compound & case & functional & remark & change in apparent activation energy relative to the clean surface, both measured from the gas phase [eV] \\
\hline
the reaction SiCl* → Cl* + Si* on Si-terminated tetragonal WSi2(112) precovered with 12.1 O per nm² & 1.24 nm² cell & RPBE//rev-vdW-DF2 & the barrier may be far too high, as the path may not begin at the reactant's lowest pose; the saddle has no imaginary mode on a rigid slab; the surface itself rearranges; the layer rearranges into a higher form than its reference, and a lower one may exist; may include a further rebuilding of the surface & 0.95 \\
reaction Si3H8* + F* → SiH3SiH2SiH2* + HF* on Si-terminated IrSi(011) (axes b < a < c) precovered with 5.1 F per nm² & 1.57 nm² cell & rev-vdW-DF2 & this method missed its lab check on clean surfaces' barriers; the barrier may be too high, as the path starts above the reactants' lowest state; the layer rearranges into a higher form than its reference, and a lower one may exist; only an estimate, as no saddle converged; the clean surface's value is doubtful; further bonds break past the saddle & 0.54 \\
RuCl₂(CO)₃* + Al* → RuCl(CO)₃* + AlCl* on Ru(0001) predosed to 13.2 Al per nm² & 1.59 nm² cell & optB88-vdW//rev-vdW-DF2 & the same calculation in rev-vdW-DF2 missed its lab check on clean surfaces' barriers; the surface itself rearranges; the search may have missed a lower arrangement of the layer; only an estimate, as no saddle converged; the clean surface's cell may differ in width & 1.14 \\
ScI$_{3}$(ad) → ScI$_{2}$(ad) + I(ad) on Al/Sc-terminated Al$_{3}$Sc(111) precovered with CH$_{3}$CH(CH$_{2}$)CH$_{3}$ at 3.4 × 10¹⁴ cm⁻² & 1.16 nm² cell & r²SCAN+rVV10//rev-vdW-DF2 & the same calculation in rev-vdW-DF2 missed its lab check on clean surfaces' barriers; the barrier may be too high, as the path starts above the reactants' lowest state; the saddle has no imaginary mode on a rigid slab; the layer rearranges into a higher form than its reference, and a lower one may exist & 2.07 \\
HCOOH* decomposition to HCOO* and H* on the (110) face of molybdenum carrying 2.3 acetylacetonate groups per square nanometer & 1.75 nm² cell, acac: acetylacetonate & RPBE//rev-vdW-DF2 & the layer has a lower arrangement that the search missed; the clean surface's cell may differ in width & 0.68 \\
HCOOH* dissociation to COOH* and H* on the Rh(111) surface at a Cp precoverage of 1.3 nm⁻² & 1.57 nm² cell & RPBE//rev-vdW-DF2 & the clean surface's cell may differ in width; the clean surface's value is doubtful & 0.04 \\
the reaction SiH4* + I* → SiH3* + HI* on Si-terminated TaSi2(10-12) precovered with 6.5 I per nm² & 1.53 nm² cell & optB88-vdW//rev-vdW-DF2 & the same calculation in rev-vdW-DF2 missed its lab check on clean surfaces' barriers; the barrier may be far too high, as the path may not begin at the reactant's lowest pose; the surface itself rearranges; the search may have missed a lower arrangement of the layer; it binds differently on the clean surface & 1.91 \\
the reaction Si3H8* → SiH3SiH2SiH2* + H* on Si-terminated CoSi2(111) precovered with 3.4 (EtCp) per nm² & 1.49 nm² cell & r²SCAN+rVV10//rev-vdW-DF2 & the same calculation in rev-vdW-DF2 missed its lab check on clean surfaces' barriers; the layer has a lower arrangement that the search missed; the barrier may be too high, as the path starts above the reactants' lowest state; the clean surface's cell may differ in width; the clean surface's value is doubtful & 1.50 \\
HCHO* dissociation to CH$_{2}$* and O* on the Ir(111) surface at a Cp precoverage of 1.9 nm⁻² & 1.61 nm² cell & r²SCAN+rVV10//rev-vdW-DF2 & the same calculation in rev-vdW-DF2 missed its lab check on clean surfaces' barriers; the layer has a lower arrangement that the search missed; the clean surface's cell may differ in width & 0.11 \\
Nb(CH$_{3}$)$_{3}$Cl$_{2}$* dissociation to Nb(CH$_{3}$)$_{2}$Cl$_{2}$* and CH$_{3}$* on the Si-terminated NbSi$_{2}$(10$\bar{1}$2) surface at a precoverage of 5.2 I nm⁻² & 1.53 nm² cell & rev-vdW-DF2 & this method missed its lab check on clean surfaces' barriers; the layer rearranges into a higher form than its reference, and a lower one may exist; it binds differently on the clean surface & 3.15 \\
the reaction Ni(Me-amd)2* → Ni(Me-amd)* + Me-amd* on Al/Ni-terminated NiAl(110) precovered with 2.4 Me-amd per nm² & 1.64 nm² cell, Me-amd: N,N'-dimethylacetamidinate & optB88-vdW//rev-vdW-DF2 & the same calculation in rev-vdW-DF2 missed its lab check on clean surfaces' barriers; the barrier may be far too high, as the path may not begin at the reactant's lowest pose; the saddle has no imaginary mode on a rigid slab; it binds differently on the clean surface & 1.80 \\
SiH$_{3}$N(CH$_{3}$)$_{2}$* → SiH$_{2}$N(CH$_{3}$)$_{2}$* + H* on Co/Si-terminated CoSi(100) with 3.2 Me-amd per nm² & 1.56 nm² cell, Me-amd: N,N'-dimethylacetamidinate & optB88-vdW//rev-vdW-DF2 & the same calculation in rev-vdW-DF2 missed its lab check on clean surfaces' barriers; the layer has a lower arrangement that the search missed; the clean surface's cell may differ in width & 1.56 \\
surface reaction SiCl$_{4}$* → SiCl$_{3}$* + Cl* over NiSi(111) (Ni/Si termination) at an iPr-amd coverage of 1.3 per nm² & 1.54 nm² cell, iPr-amd: N,N'-diisopropylacetamidinate & optB88-vdW//rev-vdW-DF2 & the same calculation in rev-vdW-DF2 missed its lab check on clean surfaces' barriers; DFT didn't follow the whole path; the clean surface's cell may differ in width & -0.19 \\
reaction SiH3N(CH3)2* → N(CH3)2* + SiH3* on Si-terminated PtSi(011) (axes b < a < c) precovered with 3.8 N(CH3)2 per nm² & 1.58 nm² cell & optB88-vdW//rev-vdW-DF2 & the same calculation in rev-vdW-DF2 missed its lab check on clean surfaces' barriers; it binds differently on the clean surface & 0.91 \\
reaction SiH$_{4}$* → SiH$_{3}$* + H* on Si-terminated MnP-type RhSi(011) (axes b < a < c) precovered with 8.8 Cl per nm² & 1.58 nm² cell & RPBE//rev-vdW-DF2 & the saddle is mainly another motion than the bond's breaking; it binds differently on the clean surface & 1.04 \\
Si$_{2}$Cl$_{6}$* dissociation to SiCl$_{2}$SiCl$_{3}$* + Cl* on the (100) face of Ni-terminated δ-Ni$_{2}$Si, axes chosen so that b < a < c, carrying 13.4 Si per nm² & 1.05 nm² cell & r²SCAN+rVV10//rev-vdW-DF2 & the same calculation in rev-vdW-DF2 missed its lab check on clean surfaces' barriers; the saddle is mainly another motion than the bond's breaking; it binds differently on the clean surface; the clean surface's value is doubtful & 0.93 \\
RuH$_{2}$(PF$_{3}$)$_{4}$(ads) → RuH$_{2}$(PF$_{3}$)$_{3}$(ads) + PF$_{3}$(ads) on the Al-terminated (100) surface of RuAl at a C$_{2}$H$_{5}$ precoverage of 4.3 nm⁻² & 1.61 nm² cell & RPBE//rev-vdW-DF2 & the barrier may be too high, as the path starts above the reactants' lowest state; the clean surface's value is doubtful & 3.22 \\
the reaction SiH4* → SiH3* + H* on Si-terminated Mo3Si(110) precovered with 7.4 Br per nm² & 1.35 nm² cell & rev-vdW-DF2 & this method missed its lab check on clean surfaces' barriers; it binds differently on the clean surface & 1.69 \\
TiCl$_{4}$* → TiCl$_{3}$* + Cl* step on Al-terminated Al$_{3}$Ti(110) at a C$_{2}$H$_{5}$ precoverage of 5.7 nm⁻² & 1.4 nm² cell & optB88-vdW//rev-vdW-DF2 & the same calculation in rev-vdW-DF2 missed its lab check on clean surfaces' barriers; the program warned about an electronic state; the layer rearranges into a higher form than its reference, and a lower one may exist; only an estimate, as no saddle converged; it binds differently on the clean surface & 2.62 \\
the reaction TaCl5* → TaCl4* + Cl* on Al-terminated Al3Ta(110) precovered with 7.2 Cl per nm² & 1.4 nm² cell & RPBE//rev-vdW-DF2 & the barrier may be far too high, as the path may not begin at the reactant's lowest pose; the surface itself rearranges; counts from the reactant's rearranged layer; may include a further rebuilding of the surface; DFT didn't follow the whole path; it binds differently on the clean surface & 3.20 \\
Ni(CH$_{2}$CHCH$_{2}$)$_{2}$* → Ni(CH$_{2}$CHCH$_{2}$)(CH$_{2}$CHCH)* + H* step on Si-terminated NiSi$_{2}$(111) at a CH$_{2}$CHCH$_{2}$ precoverage of 5.2 nm⁻² & 1.15 nm² cell & optB88-vdW//rev-vdW-DF2 & the same calculation in rev-vdW-DF2 missed its lab check on clean surfaces' barriers; the layer has a lower arrangement that the search missed; the layer rearranges into a higher form than its reference, and a lower one may exist; the search may have missed a lower arrangement of the layer; it binds differently on the clean surface & 2.69 \\
SiH$_{4}$* dissociation to SiH$_{3}$* + H* on the (112) face of Si-terminated tetragonal MoSi$_{2}$ carrying 2.4 (CH$_{3}$)$_{3}$CN per nm² & 1.65 nm² cell & RPBE//rev-vdW-DF2 & the clean surface's cell may differ in width & 0.92 \\